First-principles data

crystal	system	method	remark	adsorption energy contribution from nonlocal vdW correlation [eV]
GaN(0001) with three F for every four top Ga atoms and adsorbed HBr	coverage 0.95 per nm², reacted: split into Br (on Ga) and H (on F), 1 Br-H bond opened	r2SCAN+rVV10	the slab has an unscreened polarization field	-0.24
MgCp2 adsorbed on hydroxylated rutile SnO2(110), with 4.7 terminal OH and 4.7 bridging OH per nm²	coverage 0.78 per nm², intact	r2SCAN+rVV10	partly dissociated, with a bond stretched by over 18%; the gap nearly closes, so it's sensitive to the cell and method	-0.50
XeF2 adsorbed on the clean β-Si3N4(0001) surface	coverage 0.67 per nm², reacted: split into Xe (on Si) and 2 × F (on Si), 2 Xe-F bonds opened	r2SCAN+rVV10	the surface is metastable, as it has a lower form	-0.25